Task: estimate the r2SCAN result for Ir<sub>7</sub>NiRh<sub>4</sub> in P-1.
Answer: n(Ni 3d) per atom summed over filled states 8.7, occupied Ni 3d band centre relative to E<sub>F</sub> -2.28 eV, n(Rh 4d) per atom summed over filled states 8.2, occupied Rh 4d band centre relative to E<sub>F</sub> -3.28 eV, n(Ir 5d) per atom summed over filled states 7.8 and occupied Ir 5d band centre relative to E<sub>F</sub> -3.86 eV

Q: What does r2SCAN give for N<sub>8</sub>PuSr<sub>4</sub>Th<sub>3</sub> in R-3m?
A: The n(Th 6d) per atom summed over filled states is 1.8, the occupied Th 6d band centre relative to the VBM is -2.43 eV, the n(Th 5f) per atom summed over filled states is 0.6, the occupied Th 5f band centre relative to the VBM is -1.66 eV, the n(Pu 6d) per atom summed over filled states is 1.7 and the occupied Pu 6d band centre relative to the VBM is -2.41 eV.

Q: What does r2SCAN give for Mo<sub>2</sub>V in C2/m?
A: The n(V 3d) per atom summed over filled states is 3.8, the occupied V 3d band centre relative to E<sub>F</sub> is -1.74 eV, the n(Mo 4d) per atom summed over filled states is 5.3 and the occupied Mo 4d band centre relative to E<sub>F</sub> is -2.53 eV.

Task: estimate the r2SCAN result for Ge<sub>4</sub>La<sub>3</sub>Pd<sub>2</sub>Pt<sub>2</sub> in Immm.
Answer: n(La 5d) per atom summed over filled states 2.0, occupied La 5d band centre relative to E<sub>F</sub> -2.48 eV, n(La 4f) per atom summed over filled states 0.2, occupied La 4f band centre relative to E<sub>F</sub> -1.88 eV, n(Pd 4d) per atom summed over filled states 9.2 and occupied Pd 4d band centre relative to E<sub>F</sub> -3.38 eV

Task: estimate the r²SCAN+rVV10 result for C10H14N2O4Se in P21.
Answer: n(N 2p) per atom summed over filled states 3.1, occupied N 2p band centre relative to the VBM -5.66 eV, n(Se 4p) per atom summed over filled states 4.0 and occupied Se 4p band centre relative to the VBM -1.64 eV

Q: What does r2SCAN give for Lu<sub>2</sub>Ru<sub>3</sub>Si<sub>5</sub> in P4/mnc?
A: The n(Si 3p) per atom summed over filled states is 2.7 and the occupied Si 3p band centre relative to E<sub>F</sub> is -4.16 eV.

Task: estimate the r2SCAN result for Al<sub>20</sub>V<sub>2</sub>Y in Fd-3m.
Answer: n(Y 4d) per atom summed over filled states 2.5, occupied Y 4d band centre relative to E<sub>F</sub> -3.08 eV, n(V 3d) per atom summed over filled states 4.3, occupied V 3d band centre relative to E<sub>F</sub> -2.15 eV, n(Al 3p) per atom summed over filled states 2.1 and occupied Al 3p band centre relative to E<sub>F</sub> -4.35 eV

Task: estimate the r2SCAN result for NaSb3F10 in P63.
Answer: n(Sb 5s) per atom summed over filled states 1.7, occupied Sb 5s band centre relative to the VBM -4.73 eV, n(Sb 5p) per atom summed over filled states 1.2, occupied Sb 5p band centre relative to the VBM -3.39 eV, n(F 2p) per atom summed over filled states 5.6 and occupied F 2p band centre relative to the VBM -3.09 eV

Task: estimate the r2SCAN result for Cr<sub>5</sub>IrV<sub>6</sub> in Immm.
Answer: n(V 3d) per atom summed over filled states 3.9, occupied V 3d band centre relative to E<sub>F</sub> -1.74 eV, n(Cr 3d) per atom summed over filled states 5.2, occupied Cr 3d band centre relative to E<sub>F</sub> -1.68 eV, n(Ir 5d) per atom summed over filled states 7.9 and occupied Ir 5d band centre relative to E<sub>F</sub> -4.04 eV

Task: estimate the r2SCAN result for BaCa<sub>2</sub>Sr<sub>8</sub> in C2/m.
Answer: n(Ba 5p) per atom summed over filled states 6.0 and occupied Ba 5p band centre relative to E<sub>F</sub> -14.79 eV

Q: What does r2SCAN give for Nb4AlC2S in P-6m2?
A: The n(S 3p) per atom summed over filled states is 4.5 and the occupied S 3p band centre relative to E<sub>F</sub> is -5.89 eV.

Q: What does r²SCAN+rVV10 give for Cl<sub>8</sub>OPRe in Pnma?
A: The n(Cl 3p) per atom summed over filled states is 5.2 and the occupied Cl 3p band centre relative to the VBM is -3.23 eV.